First-principles data

compound & space group & theory & result \\
\hline
Sr2LaZn2 & P4/mbm & DFT-r2SCAN & average Bader volume per Sr atom 24.0 Å3; average Bader volume per La atom 41.3 Å3; average Bader volume per Zn atom 36.7 Å3 \\
Ti2Nb2In & C2/m & DFT-r2SCAN & average Bader volume per Ti atom 13.6 Å3; average Bader volume per Nb atom 20.2 Å3; average Bader volume per In atom 24.8 Å3 \\
Sr2AgZn4Si3 & P-4m2 & DFT-r2SCAN & average Bader volume per Sr atom 18.3 Å3; average Bader volume per Ag atom 21.7 Å3; average Bader volume per Zn atom 16.5 Å3; average Bader volume per Si atom 23.2 Å3 \\
K2Fe(SO4)2·2H2O & P-1 & r2SCAN+U & average Bader volume per K atom 19.4 Å3; average Bader volume per Fe atom 9.7 Å3; average Bader volume per H atom 1.9 Å3; average Bader volume per S atom 3.6 Å3; average Bader volume per O atom 16.0 Å3 \\
AgAsO3 & R-3 & DFT-r2SCAN & average Bader volume per Ag atom 17.6 Å3; average Bader volume per As atom 6.0 Å3; average Bader volume per O atom 12.0 Å3 \\
ScNiGe3 & Cmmm & DFT-r2SCAN & average Bader volume per Sc atom 12.1 Å3; average Bader volume per Ni atom 14.2 Å3; average Bader volume per Ge atom 19.3 Å3 \\
Rb4RuO4 & C2/m & DFT-r2SCAN & average Bader volume per Rb atom 26.0 Å3; average Bader volume per Ru atom 17.9 Å3; average Bader volume per O atom 17.0 Å3 \\
CaAuScTe3 & P21/m & r2SCAN+rVV10 & average Bader volume per Ca atom 14.7 Å3; average Bader volume per Au atom 23.4 Å3; average Bader volume per Sc atom 11.7 Å3; average Bader volume per Te atom 37.9 Å3 \\
Pr2NCl3 & Ibam & DFT-r2SCAN & average Bader volume per Pr atom 19.9 Å3; average Bader volume per N atom 15.7 Å3; average Bader volume per Cl atom 30.0 Å3 \\
C15H17IO3 & P-1 & r2SCAN+rVV10 & average Bader volume per C atom 9.4 Å3; average Bader volume per H atom 6.4 Å3; average Bader volume per O atom 16.6 Å3; average Bader volume per I atom 32.9 Å3 \\
Pd4CuTe & Cmcm & DFT-r2SCAN & average Bader volume per Pd atom 15.7 Å3; average Bader volume per Cu atom 11.7 Å3; average Bader volume per Te atom 18.8 Å3 \\
Mg3InTe4 & I-42m & r2SCAN+rVV10 & average Bader volume per Mg atom 7.7 Å3; average Bader volume per In atom 30.2 Å3; average Bader volume per Te atom 57.1 Å3 \\